DFT results

- BiSbSTe₂ (space group No. 160): MACE-MPA-0+D3(BJ) (machine-learned potential) lowest optical phonon frequency at Γ (imaginary shown as negative) 44.07 cm^-1
- Bi₂SSeTe (space group No. 160): PET-OMAD-S+D3(BJ) (machine-learned potential) lowest optical phonon frequency at Γ (imaginary shown as negative) 48.30 cm^-1
- cobalt manganese boride CoMn₃B₂ (space group No. 42): MACE-MPA-0 (machine-learned potential) lowest optical phonon frequency at Γ (imaginary shown as negative) 164.9 cm^-1
- cadmium indium aluminum oxide CdInAlO₄ (space group No. 160), uniaxial [0001] strain of -1.5%, laterally clamped: MACE-MPA-0 (machine-learned potential) lowest optical phonon frequency at Γ (imaginary shown as negative) 71.20 cm^-1
- cobalt platinum germanide Co₂PtGe (space group No. 225): SevenNet-l3i5 (machine-learned potential) lowest optical phonon frequency at Γ (imaginary shown as negative) 123.9 cm^-1
- lonsdaleite Ge, +2.4% (0001) biaxial strain, out-of-plane dimension fixed: PET-MAD-S 1.6 (machine-learned potential) lowest optical phonon frequency at Γ (imaginary shown as negative) 61.51 cm^-1
- tin oxide SnO₂ (space group No. 152): SevenNet-l3i5+D3(BJ) (machine-learned potential) lowest optical phonon frequency at Γ (imaginary shown as negative) 92.64 cm^-1
- Pb₄BeS₄Se (space group No. 8): PET-OMat-S (machine-learned potential) lowest optical phonon frequency at Γ (imaginary shown as negative) 28.81 cm^-1